CH3CH2C(C)(O)CHCHC* on Rh(211)
functional: rev-vdW-DF2
net Bader charge of the adsorbate: -1.03 e
adsorption-induced work function shift Δφ for a surface area of 1.07 nm² per adsorbate: -0.47 eV
highest adsorbate normal-mode frequency (harmonic approximation): 3085 cm⁻¹